Relaxed structures from a DFT study of these cases:
- O on N's site with added H near the interface of Si3N4 on the polar faces of GaN
- O on N's site near the interface of Si3N4 on the polar faces of GaN

They can include metastable forms and reference structures, such as a clean host or a free molecule. Learned potentials proposed many of the starting structures, and made any amorphous part.

A periodic cell (Ga75H22N145OSi50, charge +2), relaxed in r2SCAN:
293
Lattice="11.4786 0 0 -0.4415 11.4701 0 -0.2932 -0.2245 23.9293" pbc="T T T"
H 7.218 10.308 0.014
N 10.166 1.239 0.438
N 0.034 6.627 0.541
N 9.187 4.405 0.679
N 6.999 1.983 0.787
N 3.84 2.718 0.836
N 0.767 3.566 0.832
N 6.134 4.989 0.761
N 10.533 9.634 0.767
N 4.311 11.101 0.777
N 1.688 0.434 0.863
N 3.062 5.781 0.912
N 8.314 7.351 0.92
N 5.284 8.079 0.895
N 2.174 8.859 0.854
N 7.416 10.412 1.001
Ga 8.748 2.506 1.225
Ga 0.4 1.686 1.347
Ga 1.772 7.024 1.335
Ga 10.142 7.833 1.324
Ga 0.827 10.186 1.346
Ga 9.229 10.987 1.277
Ga 6.539 0.293 1.418
Ga 3.381 0.909 1.437
Ga 5.691 3.179 1.386
Ga 10.949 4.867 1.397
Ga 7.852 5.555 1.443
Ga 4.768 6.259 1.395
Ga 3.937 9.347 1.429
Ga 2.58 4.075 1.456
Ga 7.03 8.622 1.532
N 0.362 1.737 3.334
N 8.805 2.51 3.256
N 10.955 4.797 3.324
N 1.65 7.045 3.343
N 10.12 7.843 3.304
N 0.749 10.145 3.342
N 9.199 10.963 3.273
N 6.572 0.238 3.381
N 3.476 0.949 3.4
N 5.653 3.265 3.36
N 2.569 4.007 3.407
N 7.877 5.549 3.373
N 4.82 6.324 3.401
N 4.175 9.436 3.37
N 7.067 8.619 3.459
Ga 7.036 2.026 3.946
H 3.367 9.197 3.925
Ga 1.684 0.463 3.989
Ga 10.094 1.252 3.984
Ga 3.902 2.746 4.021
Ga 0.805 3.499 3.996
Ga 9.203 4.254 3.977
Ga 6.114 5.016 4.01
Ga 3.025 5.799 3.977
Ga -0.116 6.523 4.015
Ga 8.381 7.315 4.006
Ga 5.356 8.036 3.993
Ga 10.436 9.672 3.963
Ga 7.459 10.457 3.991
Ga 1.597 8.717 4.149
Ga 4.414 11.272 4.056
N 10.091 1.224 5.948
N 7.008 1.991 5.922
N 0.808 3.511 5.95
N 9.211 4.275 5.928
N 3.023 5.814 5.941
N 8.335 7.34 5.949
N 10.519 9.645 5.926
N 7.444 10.417 5.945
N 1.688 0.454 5.958
N 3.905 2.744 5.972
N 6.117 5.043 5.952
N -0.072 6.576 5.959
O 5.229 8.101 5.966
N 2.107 8.859 5.967
N 4.351 11.157 5.984
Ga 6.568 0.224 6.617
Ga 3.439 0.978 6.632
Ga 0.374 1.736 6.632
Ga 8.763 2.493 6.594
Ga 5.676 3.236 6.6
Ga 2.57 4.008 6.609
Ga 10.972 4.774 6.606
Ga 7.89 5.544 6.577
Ga 4.764 6.212 6.63
Ga 1.699 7.045 6.637
Ga 10.105 7.875 6.616
Ga 7.093 8.654 6.606
Ga 3.839 9.431 6.623
Ga 9.216 10.926 6.622
Ga 0.773 10.184 6.662
N 8.758 2.495 8.537
N 5.666 3.239 8.54
N 10.991 4.788 8.544
N 7.879 5.564 8.501
N 4.788 6.296 8.535
N 1.713 7.084 8.548
N 6.986 8.626 8.508
N 3.888 9.348 8.521
N 6.545 0.195 8.559
N 3.445 0.963 8.573
N 0.388 1.726 8.594
N 2.578 4.018 8.556
N 10.105 7.905 8.55
N 0.812 10.145 8.6
N 9.211 10.906 8.568
Ga 9.205 4.296 9.144
Ga 8.335 7.346 9.137
Ga 10.085 1.228 9.21
Ga 6.994 1.983 9.203
Ga 3.899 2.749 9.232
Ga 6.135 5.011 9.176
Ga 3.008 5.792 9.223
Ga -0.065 6.594 9.16
Ga 5.23 8.082 9.155
Ga 2.125 8.855 9.245
Ga 7.443 10.406 9.208
Ga 4.318 11.145 9.19
Ga 1.704 0.446 9.302
Ga 0.832 3.511 9.259
Ga 10.537 9.68 9.312
N 8.342 7.378 11.037
N 10.061 1.24 11.139
N 9.198 4.341 11.056
N 6.14 4.984 11.111
N 3.008 5.799 11.149
N -0.06 6.632 11.065
N 5.244 8.047 11.071
N 4.277 11.087 11.111
N 6.992 1.961 11.157
N 3.896 2.752 11.173
N 0.829 3.524 11.243
N 2.15 8.83 11.181
N 7.428 10.394 11.158
N 1.713 0.423 11.262
N 10.552 9.741 11.322
Ga 6.474 0.158 11.727
Ga 8.774 2.564 11.71
Ga 10.961 4.864 11.671
Ga 7.871 5.622 11.731
Ga 4.798 6.25 11.72
Ga 10.092 7.896 11.746
Ga 6.998 8.587 11.715
Ga 5.666 3.213 11.793
Ga 1.676 7.047 11.831
Ga 3.933 9.282 11.774
Ga 3.482 0.959 11.877
Ga 0.35 1.707 11.864
Ga 2.605 4.046 11.94
Ga 9.125 11.002 11.895
Ga 0.93 10.101 12.028
H 3.709 1.096 13.444
H 0.213 1.506 13.397
N 6.108 0.001 13.553
N 8.95 2.949 13.554
N 10.797 5.197 13.593
N 8.085 5.774 13.637
N 5.019 6.1 13.605
N 10.001 7.817 13.634
N 6.987 8.279 13.594
N 1.407 7.122 13.742
N 4.065 8.681 13.744
N 2.959 4.273 13.802
N 9.037 -0.017 13.93
N 5.587 3.128 13.869
H -0.012 4.531 14.017
N 1.57 9.81 13.955
H 6.56 3.381 14.087
Si 9.153 4.57 14.093
H 4.268 9.615 14.136
Si 8.405 7.418 14.158
Si 5.502 7.607 14.204
Si -0.213 6.833 14.274
Si 4.564 4.646 14.365
H 0.456 2.654 14.461
Si 2.387 8.331 14.488
H 9.335 10.958 14.487
Si 5.624 1.329 14.599
Si 6.969 11.164 14.621
Si 8.848 1.71 14.717
N 0.558 3.399 15.154
N 7.274 1.364 15.288
Si 2.182 3.901 15.274
Si 0.901 10.596 15.252
N 1.53 0.803 15.504
N 10.676 10.641 15.674
N 3.379 2.735 15.85
N 9.208 4.322 15.757
N 4.668 0.456 15.907
N 10.108 1.832 15.91
N 5.7 7.643 15.91
N 8.475 7.854 15.86
N 6.596 10.165 15.928
N -0.38 6.785 16.019
N 4.721 4.829 16.091
Si 10.622 3.456 16.181
N 2.812 8.038 16.171
Si -0.092 0.8 16.282
Si 3.029 1.173 16.28
H 9.043 5.108 16.372
N 1.962 5.252 16.399
Si 7.045 8.581 16.448
Si 9.812 7.58 16.902
Si 4.382 7.923 16.906
N 1.295 10.022 16.892
Si 5.279 10.858 16.922
Si 4.549 3.337 16.987
H 6.439 2.061 17.075
Si 3.456 5.389 17.205
Si 0.51 5.748 17.157
Si -0.358 10.19 17.295
N 4.255 9.573 17.534
N 11.083 4.206 17.62
Si 2.518 9.166 17.604
N 5.707 2.357 17.727
H 6.813 6.04 17.845
N 2.602 1.345 17.929
N 10.31 8.91 17.942
N -0.135 0.309 18.003
N 9.403 6.429 18.091
N 4.071 6.694 18.106
N 6.864 0.112 18.175
N 3.506 3.998 18.203
N 7.093 8.759 18.158
H 2.05 0.605 18.337
H 8.756 2.134 18.638
N 0.613 6.743 18.593
Si 7.933 5.986 18.798
Si 2.675 2.727 18.934
Si 7.383 10.353 18.882
N 9.648 2.199 19.123
Si 10.07 3.88 19.056
Si 5.929 1.266 19.153
N 8.363 4.421 19.341
N 2.116 8.848 19.34
Si 10.368 0.678 19.411
Si 10.572 6.507 19.373
N 8.988 10.665 19.508
Si 10.121 9.291 19.645
Si 6.509 8.118 19.72
Si 4.283 6.273 19.827
Si 1.615 7.265 19.941
N 4.988 -0.071 19.96
N 1.301 3.023 19.965
N 3.808 2.302 20.131
N 10.934 4.974 20.085
N 5.436 4.9 20.179
N 2.572 5.856 20.278
N 7.505 6.856 20.254
N 9.909 7.766 20.323
N 4.902 7.919 20.279
N 6.649 9.747 20.322
N 6.403 2.467 20.377
Si 7.119 4.031 20.432
N 2.151 0.313 20.512
Si 1.136 4.651 20.607
N -0.02 9.883 20.607
Si 1.724 10.059 20.585
Si 3.782 0.74 20.791
Si 4.9 3.364 20.754
Si 4.79 9.727 20.803
Si 1.137 1.593 21.047
N 10.996 0.934 21.133
H -0.381 10.697 21.12
Si 8.7 7.372 21.468
H 0.172 8.234 21.526
N 0.715 7.37 21.572
N 3.146 9.868 21.687
Si 7.273 10.09 21.914
N 8.372 0.283 22.144
N 7.367 4.301 22.176
N 0.787 4.829 22.326
N 8.215 8.742 22.338
H 7.562 0.836 22.448
N 4.519 3.64 22.418
N 9.551 6.027 22.369
N 5.543 10.141 22.415
N 4.083 0.94 22.474
Si 9.81 1.261 22.472
N 1.677 2.292 22.541
N 10.125 3.034 22.52
H 5.498 6.133 22.571
Si -0.159 6.234 22.628
Si 8.974 4.397 22.823
Si 5.792 4.729 22.926
Si 4.061 10.83 22.942
Si 3.43 2.407 23.034
Si 0.386 3.349 23.031
H 10.148 9.382 23.675
H 7.971 7.282 23.836
H 5.046 7.897 23.802
H 1.941 8.633 23.758

A periodic cell (Ga75H22N145OSi50, charge +2), relaxed in r2SCAN:
293
Lattice="11.4786 0 0 -0.4415 11.4701 0 -0.2932 -0.2245 23.9293" pbc="T T T"
H 7.226 10.299 0.029
N 10.151 1.232 0.447
N 0.025 6.627 0.547
N 9.179 4.402 0.688
N 6.987 1.969 0.808
N 3.831 2.715 0.841
N 0.754 3.565 0.838
N 6.125 4.982 0.766
N 2.159 8.857 0.834
N 10.527 9.634 0.778
N 4.295 11.091 0.789
N 1.675 0.435 0.85
N 3.05 5.774 0.889
N 8.297 7.354 0.932
N 5.258 8.08 0.911
N 7.408 10.404 1.018
Ga 8.736 2.499 1.236
Ga 0.39 1.682 1.349
Ga 1.77 7.027 1.348
Ga 10.13 7.836 1.334
Ga 9.224 10.976 1.301
Ga 6.52 0.276 1.433
Ga 3.364 0.905 1.44
Ga 5.681 3.173 1.394
Ga 10.943 4.874 1.411
Ga 7.842 5.555 1.448
Ga 4.75 6.253 1.393
Ga 0.826 10.184 1.365
Ga 2.57 4.076 1.455
Ga 7.002 8.617 1.55
Ga 3.905 9.343 1.482
N 0.344 1.74 3.336
N 8.788 2.503 3.269
N 10.958 4.83 3.338
N 1.678 7.085 3.346
N 10.096 7.846 3.309
N 9.208 10.935 3.296
N 6.526 0.197 3.399
N 3.462 0.95 3.402
N 5.644 3.26 3.367
N 2.559 3.999 3.408
N 7.868 5.547 3.378
N 4.806 6.311 3.399
N 3.899 9.361 3.432
N 0.799 10.124 3.353
N 6.994 8.611 3.479
Ga 7.008 2 3.939
Ga 1.668 0.453 3.967
Ga 10.081 1.237 3.98
Ga 3.891 2.737 4.014
Ga 0.79 3.506 3.986
Ga 9.206 4.261 3.971
Ga 6.104 5.019 4.003
Ga 3.005 5.8 3.954
Ga -0.066 6.596 4.004
Ga 8.352 7.323 3.999
Ga 5.226 8.075 3.955
Ga 2.088 8.854 3.983
Ga 10.516 9.646 3.961
Ga 7.45 10.438 3.99
Ga 4.338 11.177 4.026
N 6.999 1.986 5.926
N 0.799 3.508 5.949
N 9.206 4.272 5.93
N 3.013 5.813 5.937
N 2.1 8.859 5.949
N 10.513 9.644 5.932
N 1.677 0.454 5.954
N 10.08 1.219 5.952
N 3.895 2.745 5.974
N 6.113 5.036 5.954
N -0.077 6.578 5.961
N 8.328 7.336 5.952
O 5.215 8.089 5.973
N 7.43 10.41 5.959
N 4.337 11.156 5.985
Ga 3.807 9.407 6.508
Ga 6.551 0.223 6.594
Ga 3.425 0.977 6.606
Ga 0.365 1.731 6.618
Ga 8.757 2.491 6.581
Ga 5.667 3.232 6.588
Ga 2.557 4.014 6.593
Ga 10.969 4.781 6.587
Ga 7.886 5.54 6.566
Ga 4.755 6.205 6.606
Ga 1.692 7.073 6.586
Ga 10.105 7.875 6.597
Ga 7.078 8.639 6.588
Ga 0.783 10.16 6.606
Ga 9.211 10.917 6.608
H 4.977 9.771 8.304
N 8.753 2.495 8.535
N 5.659 3.222 8.539
N 10.994 4.797 8.538
N 7.878 5.561 8.5
N 4.785 6.245 8.528
N 1.742 7.115 8.532
N 10.113 7.908 8.546
N 6.977 8.613 8.511
N 4.039 9.36 8.456
N 6.519 0.182 8.568
N 3.406 1.002 8.566
N 0.372 1.729 8.591
N 2.56 4.03 8.552
N 0.831 10.153 8.583
N 9.203 10.903 8.57
Ga 9.21 4.298 9.135
Ga -0.057 6.598 9.144
Ga 8.351 7.34 9.13
Ga 10.075 1.227 9.205
Ga 6.999 1.984 9.199
Ga 3.881 2.786 9.231
Ga 6.146 4.979 9.173
Ga 2.998 5.791 9.218
Ga 5.29 7.941 9.206
Ga 7.443 10.399 9.217
Ga 1.677 0.459 9.298
Ga 0.82 3.512 9.251
Ga 2.053 8.852 9.275
Ga 10.535 9.682 9.299
Ga 4.281 11.325 9.278
N 8.344 7.376 11.034
N 10.055 1.238 11.138
N 9.199 4.341 11.051
N 6.14 4.978 11.113
N 3.007 5.799 11.149
N -0.052 6.637 11.055
N 5.246 8.032 11.094
N 4.268 11.1 11.149
N 6.99 1.959 11.157
N 3.892 2.753 11.177
N 0.825 3.525 11.241
N 2.163 8.838 11.18
N 7.424 10.391 11.167
N 1.705 0.424 11.26
N 10.556 9.741 11.318
Ga 8.775 2.566 11.709
Ga 10.96 4.867 11.667
Ga 7.874 5.62 11.731
Ga 4.794 6.229 11.741
Ga 10.095 7.894 11.745
Ga 7.009 8.583 11.727
Ga 6.486 0.164 11.75
Ga 5.663 3.208 11.8
Ga 1.677 7.041 11.836
Ga 3.942 9.28 11.786
Ga 3.454 0.977 11.912
Ga 0.34 1.711 11.864
Ga 2.597 4.047 11.947
Ga 9.127 11.001 11.899
Ga 0.926 10.11 12.04
H 0.21 1.502 13.396
H 3.659 1.1 13.469
N 6.104 0.007 13.568
N 8.948 2.947 13.553
N 10.798 5.197 13.59
N 8.085 5.773 13.636
N 5.019 6.094 13.617
N 10 7.817 13.633
N 6.986 8.275 13.6
N 1.404 7.126 13.74
N 4.065 8.682 13.745
N 2.957 4.273 13.806
N 9.036 -0.019 13.933
N 5.586 3.124 13.877
H -0.012 4.53 14.015
N 1.568 9.812 13.955
H 6.559 3.381 14.092
Si 9.154 4.569 14.093
H 4.269 9.612 14.145
Si 8.406 7.416 14.164
Si 5.502 7.603 14.213
Si -0.216 6.833 14.278
Si 4.56 4.64 14.378
H 0.456 2.651 14.465
Si 2.385 8.331 14.494
H 9.335 10.958 14.493
Si 5.633 1.333 14.624
Si 6.971 11.163 14.634
Si 8.853 1.711 14.72
N 0.554 3.401 15.152
N 7.281 1.365 15.299
Si 2.178 3.901 15.28
Si 0.897 10.595 15.256
N 1.528 0.801 15.507
N 10.672 10.639 15.677
N 9.207 4.32 15.755
N 4.668 0.457 15.914
N 10.111 1.831 15.91
N 3.376 2.734 15.852
N 5.697 7.642 15.916
N 8.472 7.852 15.863
N 6.594 10.163 15.935
N -0.384 6.783 16.02
N 4.716 4.826 16.101
Si 10.621 3.455 16.184
N 2.81 8.037 16.17
Si -0.095 0.797 16.291
Si 3.025 1.172 16.287
H 9.037 5.102 16.374
N 1.957 5.252 16.401
Si 7.043 8.579 16.458
Si 9.808 7.576 16.909
Si 4.378 7.92 16.913
N 1.289 10.015 16.891
Si 5.277 10.855 16.935
Si 4.542 3.335 16.998
H 6.442 2.069 17.093
Si 3.448 5.387 17.214
Si 0.505 5.745 17.163
Si -0.364 10.186 17.3
N 4.248 9.57 17.536
N 11.08 4.203 17.622
Si 2.511 9.163 17.612
N 5.7 2.356 17.736
H 6.81 6.035 17.846
N 2.594 1.344 17.932
N 10.304 8.907 17.946
N -0.14 0.304 18.007
N 9.398 6.423 18.094
N 4.063 6.692 18.11
N 6.856 0.11 18.183
N 3.494 3.994 18.207
N 7.087 8.757 18.165
H 2.051 0.601 18.345
N 0.606 6.741 18.596
H 8.741 2.131 18.662
Si 7.927 5.98 18.803
Si 2.669 2.722 18.944
Si 7.375 10.351 18.893
N 9.646 2.196 19.122
Si 10.064 3.877 19.061
Si 5.916 1.262 19.166
N 8.356 4.415 19.344
N 2.108 8.844 19.343
Si 10.363 0.674 19.421
Si 10.566 6.503 19.38
N 8.981 10.662 19.51
Si 6.502 8.114 19.73
Si 10.112 9.287 19.651
Si 4.276 6.268 19.836
Si 1.607 7.261 19.948
N 4.979 -0.078 19.965
N 1.296 3.018 19.972
N 3.811 2.291 20.129
N 10.93 4.969 20.086
N 5.428 4.893 20.179
N 2.565 5.852 20.28
N 7.498 6.85 20.257
N 9.898 7.762 20.326
N 4.894 7.914 20.284
N 6.641 9.743 20.329
N 6.401 2.462 20.384
Si 7.115 4.028 20.441
N 2.142 0.311 20.515
Si 1.128 4.647 20.617
N -0.028 9.88 20.608
Si 1.716 10.056 20.591
Si 3.775 0.731 20.802
Si 4.895 3.358 20.762
Si 4.78 9.723 20.813
N 10.987 0.929 21.14
Si 1.128 1.589 21.057
H -0.389 10.692 21.124
Si 8.692 7.365 21.477
H 0.164 8.229 21.529
N 0.705 7.364 21.571
N 3.135 9.865 21.689
Si 7.261 10.084 21.926
N 8.361 0.277 22.15
N 7.359 4.297 22.182
N 0.776 4.825 22.33
N 8.204 8.735 22.341
N 4.513 3.633 22.421
N 9.544 6.021 22.372
N 5.53 10.134 22.422
H 7.552 0.828 22.461
N 4.074 0.932 22.483
Si 9.799 1.254 22.487
N 1.67 2.292 22.545
N 10.116 3.029 22.525
H 5.488 6.125 22.574
Si -0.166 6.232 22.642
Si 8.966 4.392 22.834
Si 5.783 4.723 22.935
Si 3.422 2.402 23.043
Si 0.375 3.347 23.04
Si 4.047 10.819 22.958
H 1.93 8.633 23.74
H 10.153 9.39 23.686
H 7.95 7.294 23.849
H 5.007 7.918 23.82

A periodic cell (Ga75H22N145OSi50, charge +2), relaxed in HSE06:
293
Lattice="11.4786 0 0 -0.4415 11.4701 0 -0.2932 -0.2245 23.9293" pbc="T T T"
H 7.243 10.324 0.022
N 10.155 1.236 0.442
N 0.001 6.634 0.501
N 9.187 4.404 0.67
N 6.148 4.978 0.724
N 6.993 1.976 0.816
N 3.848 2.709 0.803
N 0.741 3.564 0.806
N 2.174 8.907 0.783
N 10.536 9.645 0.784
N 4.306 11.1 0.772
N 1.683 0.454 0.863
N 8.294 7.366 0.922
N 5.275 8.125 0.855
N 7.417 10.418 1.011
Ga 8.742 2.502 1.241
N 3.048 5.797 1.184
Ga 4.865 6.302 1.294
Ga 1.692 7.126 1.258
Ga 10.117 7.854 1.337
Ga 9.23 10.986 1.31
Ga 6.528 0.284 1.44
Ga 3.379 0.902 1.443
Ga 0.382 1.682 1.357
Ga 5.691 3.179 1.392
Ga 2.538 3.969 1.396
Ga 10.943 4.88 1.399
Ga 7.863 5.561 1.439
Ga 0.827 10.21 1.386
Ga 3.915 9.365 1.482
Ga 7.015 8.639 1.557
Ga 3.026 5.841 3.198
N 0.352 1.758 3.338
N 8.797 2.513 3.266
N 10.972 4.843 3.325
N 4.872 6.351 3.339
N 1.641 7.154 3.286
N 10.098 7.855 3.306
N 9.219 10.947 3.296
N 6.531 0.206 3.399
N 3.476 0.961 3.401
N 5.646 3.277 3.36
N 2.56 3.983 3.374
N 7.878 5.554 3.366
N 3.907 9.368 3.418
N 0.812 10.138 3.361
N 6.999 8.626 3.477
Ga 7.013 2.009 3.947
Ga 1.679 0.468 3.981
Ga 10.09 1.247 3.99
Ga 3.902 2.747 4.031
Ga 0.797 3.522 4.004
Ga 9.216 4.271 3.974
Ga 6.112 5.031 4.006
Ga -0.062 6.607 4.008
Ga 8.354 7.334 4.005
Ga 5.232 8.102 3.984
Ga 2.108 8.878 4.016
Ga 10.526 9.656 3.972
Ga 7.46 10.452 4
Ga 4.346 11.179 4.049
H 3.001 5.694 5.181
N 7.003 1.995 5.923
N 9.219 4.279 5.927
N 8.33 7.343 5.949
N 10.525 9.646 5.933
N 1.689 0.459 5.957
N 10.088 1.225 5.953
N 3.9 2.747 5.982
N 0.813 3.513 5.959
N 6.117 5.049 5.951
N -0.066 6.584 5.955
O 5.223 8.087 5.981
N 2.135 8.864 5.965
N 7.444 10.417 5.953
N 4.351 11.148 5.992
N 3.021 5.8 6.181
Ga 6.562 0.222 6.612
Ga 3.443 0.965 6.631
Ga 0.371 1.727 6.632
Ga 8.762 2.495 6.591
Ga 5.675 3.238 6.605
Ga 10.979 4.787 6.605
Ga 7.898 5.546 6.576
Ga 10.105 7.879 6.609
Ga 7.088 8.655 6.606
Ga 3.832 9.429 6.648
Ga 0.795 10.162 6.629
Ga 9.222 10.92 6.618
Ga 2.553 3.947 6.689
Ga 4.823 6.237 6.682
Ga 1.661 7.119 6.655
N 8.758 2.495 8.536
N 5.665 3.239 8.546
N 10.994 4.788 8.548
N 7.879 5.561 8.502
N 10.104 7.9 8.55
N 6.986 8.623 8.511
N 3.897 9.346 8.548
N 6.547 0.194 8.561
N 3.449 0.959 8.577
N 0.387 1.724 8.597
N 2.575 4.002 8.609
N 4.799 6.296 8.575
N 1.709 7.091 8.569
N 0.817 10.142 8.59
N 9.212 10.903 8.569
Ga 9.208 4.294 9.143
Ga 8.336 7.345 9.139
Ga 10.083 1.224 9.206
Ga 6.995 1.98 9.203
Ga 6.142 5.004 9.194
Ga 3.004 5.795 9.236
Ga -0.067 6.594 9.168
Ga 5.237 8.087 9.179
Ga 7.444 10.404 9.207
Ga 4.323 11.143 9.198
Ga 1.704 0.439 9.295
Ga 3.905 2.736 9.253
Ga 0.821 3.503 9.278
Ga 2.126 8.861 9.255
Ga 10.544 9.677 9.302
N 8.34 7.373 11.041
N 10.06 1.237 11.138
N 9.199 4.335 11.058
N 6.143 4.975 11.126
N -0.063 6.628 11.075
N 5.246 8.043 11.093
N 4.28 11.082 11.12
N 6.993 1.957 11.159
N 3.901 2.745 11.191
N 3.007 5.797 11.162
N 2.15 8.829 11.193
N 7.428 10.388 11.162
N 1.715 0.418 11.261
N 0.825 3.52 11.256
N 10.552 9.737 11.321
Ga 6.477 0.154 11.73
Ga 8.775 2.559 11.711
Ga 10.958 4.86 11.678
Ga 7.874 5.617 11.736
Ga 4.799 6.242 11.73
Ga 10.089 7.892 11.749
Ga 7.001 8.582 11.725
Ga 5.669 3.205 11.804
Ga 1.672 7.046 11.836
Ga 3.932 9.277 11.781
Ga 3.484 0.95 11.881
Ga 0.35 1.699 11.862
Ga 2.605 4.042 11.944
Ga 9.126 10.998 11.886
Ga 0.928 10.099 12.027
H 0.208 1.49 13.4
H 3.711 1.085 13.457
N 6.112 0.007 13.558
N 8.948 2.942 13.557
N 10.797 5.188 13.6
N 8.087 5.763 13.641
N 5.021 6.082 13.615
N 9.994 7.806 13.638
N 6.984 8.264 13.604
N 1.397 7.121 13.748
N 2.955 4.267 13.809
N 4.06 8.666 13.752
N 9.033 -0.014 13.938
N 5.583 3.116 13.884
H -0.015 4.525 14.026
N 1.567 9.803 13.961
H 6.552 3.371 14.106
Si 9.156 4.561 14.094
H 4.266 9.595 14.148
Si 8.402 7.403 14.162
Si 5.497 7.591 14.207
Si -0.221 6.825 14.275
Si 4.556 4.631 14.374
H 0.459 2.643 14.472
Si 2.381 8.326 14.491
H 9.329 10.963 14.492
Si 5.623 1.327 14.604
Si 6.967 11.167 14.628
Si 8.848 1.707 14.722
N 0.559 3.389 15.161
N 7.273 1.36 15.298
Si 2.18 3.898 15.28
Si 0.901 10.588 15.257
N 1.529 0.794 15.51
N 10.678 10.637 15.678
N 9.209 4.31 15.756
N 4.667 0.456 15.907
N 10.111 1.826 15.913
N 3.374 2.731 15.853
N 5.696 7.632 15.913
N 8.47 7.844 15.863
N 6.591 10.159 15.927
N -0.389 6.774 16.019
N 4.708 4.819 16.1
Si 10.622 3.449 16.179
N 2.807 8.03 16.176
Si -0.09 0.793 16.284
Si 3.029 1.167 16.28
H 9.047 5.094 16.372
N 1.953 5.242 16.409
Si 7.039 8.574 16.441
Si 9.808 7.571 16.901
Si 4.379 7.917 16.905
N 1.291 10.016 16.894
Si 5.276 10.851 16.918
Si 4.537 3.327 16.991
H 6.418 2.038 17.068
Si 3.447 5.381 17.208
Si 0.495 5.738 17.156
Si -0.36 10.184 17.296
N 4.249 9.566 17.526
N 11.075 4.203 17.619
Si 2.515 9.156 17.596
N 5.691 2.337 17.722
H 6.81 6.036 17.838
N 2.595 1.341 17.926
N 10.308 8.9 17.939
N -0.139 0.299 18.005
N 9.403 6.419 18.091
N 4.063 6.687 18.105
N 6.853 0.102 18.172
N 3.504 3.992 18.212
N 7.086 8.754 18.154
H 2.038 0.603 18.329
H 8.761 2.131 18.642
N 0.605 6.733 18.59
Si 7.931 5.979 18.791
Si 2.671 2.716 18.933
Si 7.374 10.345 18.877
Si 5.915 1.254 19.144
N 9.653 2.196 19.123
Si 10.069 3.878 19.052
N 8.361 4.414 19.332
N 2.114 8.836 19.332
Si 10.366 0.67 19.411
Si 10.568 6.504 19.373
N 8.98 10.658 19.502
Si 10.112 9.285 19.636
Si 6.501 8.11 19.711
Si 4.278 6.268 19.818
Si 1.608 7.255 19.926
N 4.984 -0.085 19.951
N 1.297 3.019 19.961
N 3.8 2.283 20.13
N 10.934 4.97 20.084
N 5.433 4.893 20.182
N 7.494 6.844 20.244
N 2.568 5.85 20.274
N 9.895 7.763 20.32
N 4.896 7.912 20.272
N 6.642 9.738 20.317
N 6.392 2.462 20.358
Si 7.113 4.024 20.414
N 2.142 0.302 20.501
Si 1.136 4.65 20.598
N -0.024 9.873 20.594
Si 1.719 10.048 20.57
Si 4.894 3.351 20.737
Si 3.775 0.716 20.784
Si 4.785 9.721 20.794
Si 1.134 1.586 21.037
N 10.993 0.922 21.135
H -0.381 10.686 21.107
N 0.696 7.353 21.544
Si 8.681 7.36 21.456
H 0.157 8.218 21.492
N 3.141 9.869 21.672
Si 7.264 10.07 21.91
N 8.373 0.258 22.153
N 7.368 4.278 22.157
N 0.787 4.825 22.323
N 9.531 6.007 22.345
N 8.191 8.716 22.336
N 4.512 3.629 22.402
N 5.534 10.124 22.406
H 7.564 0.811 22.455
N 4.082 0.923 22.462
Si 9.807 1.242 22.481
N 1.674 2.291 22.528
N 10.117 3.02 22.51
H 5.487 6.111 22.555
Si -0.19 6.221 22.592
Si 8.968 4.382 22.815
Si 5.802 4.704 22.888
Si 4.057 10.817 22.939
Si 3.431 2.387 23.004
Si 0.365 3.338 23.006
H 1.95 8.742 23.694
H 10.172 9.405 23.694
H 7.952 7.32 23.842
H 5.051 8.029 23.773
